Computed values

amorphous Ga-Zn mixed oxide with a molar Ga-to-Zn ratio of 1:2, Ga atom (bonded to 4 O; 3.37 Å from the defect) at interstitial H (charge -1; as a hydroxyl; nearest metals Zn at 2.5 Å, Zn at 2.6 Å, Ga at 2.7 Å, Zn at 2.7 Å and Ga at 2.7 Å)
functional: LAK on r2SCAN geometries
remark: such values missed their lab check; a learned potential made the glass; metals trap two of the electrons, and in HSE06 such forms are almost never as stable as charge +1; includes a lasting rearrangement of the glass
⁷¹Ga NMR quadrupolar coupling parameter C_Q: -9.9 MHz

single Mg atom adsorbed on clean GaN(10-10)
functional: r2SCAN+rVV10
remark: this method missed its lab check on metal adatoms; a lower site may have been missed; one such structure, met by chance
adsorption energy vs. the gas-phase atom in the incorporated or restructured geometry: -2.795 eV

wurtzite-type AlN with beryllium substituted on 8.33% and germanium on 8.33% of the cation sites, stress-free, one quasi-random Al40Be4Ge4N48 cell
functional: HSE06 on r2SCAN+rVV10 geometries
remark: this method missed its lab check
computed energy gap (counting any defect levels): 4.71 eV

dissociation of adsorbed CH3CH2OH into adsorbed CH3CHOH and H on (CH3)3CN-precovered Mo(110) (2.9 (CH3)3CN per nm²), 1.75 nm² cell
functional: harmonic transition-state theory on rev-vdW-DF2
remark: this method missed its lab check on clean surfaces' barriers; any barrier to entering the layer is left out
base-10 logarithm of the reaction probability per incident gas molecule at 300 °C, if not blocked by the layer: -4.8

rhodium aluminide (Pm-3m), S trapped at a vacancy of Rh, S next to 8 Al and 5 Rh, including the vacancy's formation, S taken from H2S with release of H2, removed Rh referred to the pure element
functional: r²SCAN
remark: not checked against measurements
solution energy E_sol excluding zero-point energy: 4.28 eV
ZPE-corrected solution energy: 4.18 eV

near-surface B out-diffusion in Rh(110), 1.6 B atoms/nm², from its most stable site 2.15 to 4.3 Å deep to that up to 2.15 Å deep
functional: rev-vdW-DF2 + harmonic transition-state theory
remark: not checked against measurements
log10 k (k in s⁻¹) at 200 °C: -6.0
log10 k (k in s⁻¹) at 300 °C: -2.7
log10 k (k in s⁻¹) at 400 °C: -0.3

gas-phase protolysis Ru(Me-amd)2(CO)2 + CH3CH(CH3)OH → Ru(CH3CH(CH3)O)(Me-amd)(CO)2 + HMe-amd, HMe-amd: N,N'-dimethylacetamidine, Me-amd: N,N'-dimethylacetamidinate
functional: transition-state theory with Eckart tunneling on ωB97M-V//ωB97X-D3(BJ)
remark: this method missed its lab check on rates
log10 P_rxn (per collision, T = 100 °C, high-pressure limit): -15.2
log10 P_rxn (per collision, T = 200 °C, high-pressure limit): -11.8
log10 P_rxn (per collision, T = 300 °C, high-pressure limit): -10.2
log10 P_rxn (per collision, T = 400 °C, high-pressure limit): -9.6

antipolar Pbca HfO2 (100) slab in vacuum (6 cation layers), indexed on a 10.0 × 5.2 × 5.0 Å cell, with 2 NH3 taken up on each face per 26 Å² cell
functional: HSE06 on r2SCAN+rVV10 geometries
remark: not checked against measurements; the lowest empty level may be a vacuum state; sensitive to the arrangement of H; the k-mesh can miss a band edge
electron affinity referenced to the mean vacuum level of the two surfaces: 0.57 eV

monoclinic gallium oxide, Si–Ti complex (Si_Ga–Ti_Ga), charge +1, spin 1/2, on the Ga site with 4 O at a mean 1.84 Å and the Ga site with 6 O at a mean 2.00 Å, about Cs symmetry, nucleus: Ti with 6 O at 1.96 to 2.14 Å, part of the defect and with the most spin
functional: DD-PBE0 on HSE06 geometries
remark: transition-metal guests' couplings missed their lab check; the orbital term is left out, and may be large
⁴⁷Ti anisotropic hyperfine coupling b (A∥ = a + 2b): 17.5 MHz

Mo(C6H6)(ads) on the mixed Mo–Si termination of tetragonal MoSi2(110)
functional: rev-vdW-DF2
remark: this method missed its lab check
reaction energy of formation from solid molybdenum, gaseous CH4 and gaseous H2: 5.77 eV

2×1-reconstructed Si0.5Ge0.5(100) with one H on each dimer atom, modified by adding O at 6.5 per nm², recoil ejection of O from the surface, kick along the outward normal to the O atom, which has 1 O-Ge and 1 O-Si bonds to the surface and lies 1.23 Å below the highest atom, 1.22 nm² cell at 0 K, one trajectory after a recoil of 11.4 eV
functional: r2SCAN molecular dynamics
ΔE_pot at 66.72 fs: 9.43 eV
ΔE_pot at 98.32 fs: 8.75 eV

β-Si3N4(0001) surface with 6.0 F atoms and 6.0 NH groups per nm², etch step (*N)2SiF2 + H(g) → (*N)SiF2• + *NH (H• breaking the Si-N back bond, from the N side; once the site has reacted with 1 HF; the site also has a dative bond to *NH2), 1.50 nm² cell
functional: RPBE//r2SCAN+rVV10
remark: not checked against measurements
adsorption energy of the pre-reaction complex (negative if exothermic): 0.05 eV
reaction energy from separated reactants to product: 0.89 eV
reaction energy from separated reactants to product at the most favorable site found: -0.28 eV

amorphous In-Ga-Zn-O (In:Ga:Zn = 10:1:1), Ga atom (neighbours O at 1.80, 1.82, 1.87 and 1.87 Å; nearest metal Zn at 3.03 Å), defect-free, quenched sample 6
functional: r2SCAN ΔSCF
remark: not checked against measurements; a learned potential made the glass
Ga 2p XPS binding energy shift vs. the mean over Ga atoms in the defect-free film: -0.23 eV

low-density amorphous InGaZnO4 (4.75 g/cm³), O atom (bonded to 2 In and 1 Ga; 3.37 Å from the defect) at an O vacancy with one H 3.0 Å away (charge -1; as H on metal; the missing O was bonded to 2 In and 1 Zn; the metals nearest to the vacant site are In at 1.4 Å, In at 2.4 Å, Zn at 2.6 Å, Ga at 3.1 Å and In at 3.7 Å)
functional: r²SCAN
remark: such values missed their lab check; a learned potential made the glass; metals trap two of the electrons, and in HSE06 such forms are almost never as stable as charge +1
¹⁷O C_Q: 5.01 MHz
electric field gradient asymmetry parameter: 0.60

aluminum (Fm-3m), Ru-Ru pair (Ru on Al's site), 108-site supercell, 3.12 Å apart, on lattice sites 2.82 Å apart, sharing 4 host neighbours
functional: PBEsol on rescaled r2SCAN geometries
remark: the same calculation in r2SCAN missed its lab check on indium's pairs in Cu and Ag; the interaction reaches far, so further shells and periodic images may matter; may not be converged with the k-mesh
E_b (positive if bound): 0.084 eV

perovskite SrZrO3 with 6 Sn for Zr in 8 formula units, one quasi-random cell, stress-free, space group P21/m
functional: r2SCAN+rVV10
remark: not checked against measurements
average Sr bond length: 2.680 Å
min. Sr bond length: 2.497 Å
CN_eff(Sr): 8.3
maximum Sr displacement from the ideal position: 0.18 Å
average Sn bond length: 2.060 Å
min. Sn bond length: 2.043 Å